An O atom (bonded to 2 In and 1 Ga; 3.25 Å from the defect) at an O vacancy (charge 0; the missing O was bonded to 2 In, 1 Ga and 1 Zn; nearest metals Ga at 1.4 Å, In at 2.0 Å, Zn at 2.5 Å, In at 2.7 Å and Zn at 3.2 Å) in InGaZnO₄ (amorphous) was studied in r2SCAN meta-GGA (remark: not checked against measurements; a learned potential made the glass; with the core hole its sign may differ), where its initial-state oxygen 1s core-electron binding energy minus its mean value in the film without defects equals -0.29 eV and its initial-state O 1s core-level binding energy shift relative to the same atom in the defect-free structure equals -0.19 eV.